Compound & Space group & Theory & Result \\
\hline
O$_2$SeTb$_2$ & P-3m1, No. 164 & r2SCAN meta-GGA & mean Bader atomic volume of terbium 14.8 Å³; mean Bader atomic volume of oxygen 14.2 Å³; mean Bader atomic volume of selenium 29.6 Å³ \\
TaTeBr9 & P21/m & r2SCAN+rVV10 & mean Bader atomic volume of tantalum 12.2 Å³; mean Bader atomic volume of tellurium 20.6 Å³; mean Bader atomic volume of bromine 36.2 Å³ \\
Hf$_3$Mg$_2$Zr$_2$ & Cmmm, No. 65 & r2SCAN meta-GGA & mean Bader atomic volume of magnesium 20.6 Å³; mean Bader atomic volume of hafnium 22.1 Å³; mean Bader atomic volume of zirconium 27.8 Å³ \\
Br$_6$PaSn & C2/m, No. 12 & r2SCAN+rVV10 & mean Bader atomic volume of protactinium 20.8 Å³; mean Bader atomic volume of tin 23.2 Å³; mean Bader atomic volume of bromine 39.5 Å³ \\
Ca$_2$LaO$_6$Sb & Pc, No. 7 & r2SCAN meta-GGA & mean Bader atomic volume of calcium 11.7 Å³; mean Bader atomic volume of lanthanum 18.4 Å³; mean Bader atomic volume of antimony 8.8 Å³; mean Bader atomic volume of oxygen 14.3 Å³ \\
BBaO$_4$Sb & Pnma, No. 62 & r2SCAN meta-GGA & mean Bader atomic volume of barium 24.0 Å³; mean Bader atomic volume of antimony 20.6 Å³; mean Bader atomic volume of boron 1.6 Å³; mean Bader atomic volume of oxygen 15.4 Å³ \\
V(CO3)2 & I-42d & r2SCAN+U & mean Bader atomic volume of vanadium 6.8 Å³; mean Bader atomic volume of carbon 3.4 Å³; mean Bader atomic volume of oxygen 14.3 Å³ \\
C$_{16}$H$_{13}$BBrNO$_2$ & P2$_1$, No. 4 & r2SCAN+rVV10 & mean Bader atomic volume of carbon 10.1 Å³; mean Bader atomic volume of hydrogen 6.6 Å³; mean Bader atomic volume of boron 2.1 Å³; mean Bader atomic volume of oxygen 15.9 Å³; mean Bader atomic volume of nitrogen 17.6 Å³; mean Bader atomic volume of bromine 35.4 Å³ \\
C$_6$H$_5$NO$_5$S & P-1, No. 2 & r2SCAN+rVV10 & mean Bader atomic volume of carbon 9.0 Å³; mean Bader atomic volume of hydrogen 4.0 Å³; mean Bader atomic volume of oxygen 17.0 Å³; mean Bader atomic volume of nitrogen 12.4 Å³; mean Bader atomic volume of sulfur 4.9 Å³ \\
FeIr & Pm-3m, No. 221 & r2SCAN meta-GGA & mean Bader atomic volume of iron 9.2 Å³; mean Bader atomic volume of iridium 17.6 Å³ \\
BGeNb$_2$ & P6$_3$/mmc, No. 194 & r2SCAN meta-GGA & mean Bader atomic volume of niobium 13.7 Å³; mean Bader atomic volume of germanium 19.8 Å³; mean Bader atomic volume of boron 12.4 Å³ \\
BeBr$_3$Tl & C2/m, No. 12 & r2SCAN+rVV10 & mean Bader atomic volume of thallium 31.8 Å³; mean Bader atomic volume of beryllium 2.1 Å³; mean Bader atomic volume of bromine 35.4 Å³ \\
BeI$_4$Sr & P2$_1$/m, No. 11 & r2SCAN+rVV10 & mean Bader atomic volume of strontium 20.7 Å³; mean Bader atomic volume of beryllium 2.7 Å³; mean Bader atomic volume of iodine 50.8 Å³ \\
Co$_6$Sn$_5$Y$_3$ & Immm, No. 71 & r2SCAN meta-GGA & mean Bader atomic volume of yttrium 15.9 Å³; mean Bader atomic volume of cobalt 15.1 Å³; mean Bader atomic volume of tin 24.5 Å³ \\
Y5Rh4Ga & P4/mmm & r2SCAN meta-GGA & mean Bader atomic volume of yttrium 15.0 Å³; mean Bader atomic volume of rhodium 25.9 Å³; mean Bader atomic volume of gallium 26.6 Å³ \\
AlCrO$_6$W & P-31c, No. 163 & r2SCAN+U & mean Bader atomic volume of aluminum 3.1 Å³; mean Bader atomic volume of chromium 8.0 Å³; mean Bader atomic volume of tungsten 8.4 Å³; mean Bader atomic volume of oxygen 11.7 Å³ \\
BaGe$_2$Ni$_5$ & Immm, No. 71 & r2SCAN meta-GGA & mean Bader atomic volume of barium 22.8 Å³; mean Bader atomic volume of nickel 14.0 Å³; mean Bader atomic volume of germanium 15.3 Å³ \\
Ca$_4$CuRhZn$_2$ & P-6m2, No. 187 & r2SCAN+rVV10 & mean Bader atomic volume of calcium 23.6 Å³; mean Bader atomic volume of rhodium 36.6 Å³; mean Bader atomic volume of copper 28.6 Å³; mean Bader atomic volume of zinc 30.5 Å³ \\
BCoSr & P4/nmm, No. 129 & r2SCAN+rVV10 & mean Bader atomic volume of strontium 25.5 Å³; mean Bader atomic volume of cobalt 12.1 Å³; mean Bader atomic volume of boron 17.8 Å³ \\
GePt$_4$Sc$_2$Si & Amm2, No. 38 & r2SCAN meta-GGA & mean Bader atomic volume of scandium 10.3 Å³; mean Bader atomic volume of platinum 21.3 Å³; mean Bader atomic volume of germanium 13.4 Å³; mean Bader atomic volume of silicon 10.6 Å³ \\
BaCaGa$_2$Mg$_2$ & P-3m1, No. 164 & r2SCAN meta-GGA & mean Bader atomic volume of barium 33.0 Å³; mean Bader atomic volume of calcium 15.2 Å³; mean Bader atomic volume of magnesium 12.1 Å³; mean Bader atomic volume of gallium 48.2 Å³ \\
AsRhV & Pnma, No. 62 & r2SCAN meta-GGA & mean Bader atomic volume of vanadium 10.9 Å³; mean Bader atomic volume of rhodium 16.6 Å³; mean Bader atomic volume of arsenic 16.5 Å³ \\
GeS$_3$Sn & P2$_1$/c, No. 14 & r2SCAN+rVV10 & mean Bader atomic volume of tin 25.1 Å³; mean Bader atomic volume of germanium 12.7 Å³; mean Bader atomic volume of sulfur 28.2 Å³ \\
BiF$_6$HgRb & P312, No. 149 & r2SCAN meta-GGA & mean Bader atomic volume of rubidium 28.4 Å³; mean Bader atomic volume of bismuth 18.3 Å³; mean Bader atomic volume of mercury 19.5 Å³; mean Bader atomic volume of fluorine 18.4 Å³ \\
Al$_2$IrPtSn$_2$Y$_3$ & Amm2, No. 38 & r2SCAN meta-GGA & mean Bader atomic volume of yttrium 15.9 Å³; mean Bader atomic volume of iridium 32.8 Å³; mean Bader atomic volume of platinum 26.9 Å³; mean Bader atomic volume of aluminum 10.5 Å³; mean Bader atomic volume of tin 33.1 Å³ \\
pyrochlore Mn$_2$O$_7$Tl$_2$ & - & r2SCAN+U & mean Bader atomic volume of thallium 14.7 Å³; mean Bader atomic volume of manganese 6.8 Å³; mean Bader atomic volume of oxygen 11.3 Å³ \\
NbMnIrGa & F-43m & r2SCAN meta-GGA & mean Bader atomic volume of niobium 13.5 Å³; mean Bader atomic volume of manganese 11.9 Å³; mean Bader atomic volume of iridium 21.2 Å³; mean Bader atomic volume of gallium 13.2 Å³ \\
Ir$_5$Nb$_4$Ti & P4/mmm, No. 123 & r2SCAN meta-GGA & mean Bader atomic volume of titanium 8.3 Å³; mean Bader atomic volume of niobium 12.8 Å³; mean Bader atomic volume of iridium 19.4 Å³ \\
Sr2Rh4ZnAs3 & P-4m2 & r2SCAN meta-GGA & mean Bader atomic volume of strontium 17.1 Å³; mean Bader atomic volume of rhodium 19.8 Å³; mean Bader atomic volume of zinc 13.7 Å³; mean Bader atomic volume of arsenic 19.2 Å³ \\
B$_6$Fe$_2$U & Immm, No. 71 & r2SCAN meta-GGA & mean Bader atomic volume of uranium 16.8 Å³; mean Bader atomic volume of iron 8.8 Å³; mean Bader atomic volume of boron 7.5 Å³ \\
C20H20Cl2CoN4O10 & P-1 & r2SCAN+rVV10 & mean Bader atomic volume of nitrogen 14.0 Å³; mean Bader atomic volume of hydrogen 5.2 Å³; mean Bader atomic volume of cobalt 9.3 Å³; mean Bader atomic volume of carbon 10.4 Å³; mean Bader atomic volume of oxygen 16.4 Å³; mean Bader atomic volume of chlorine 5.5 Å³ \\
B$_4$CoFe$_3$ & Pm, No. 6 & r2SCAN meta-GGA & mean Bader atomic volume of iron 8.8 Å³; mean Bader atomic volume of cobalt 9.0 Å³; mean Bader atomic volume of boron 7.1 Å³ \\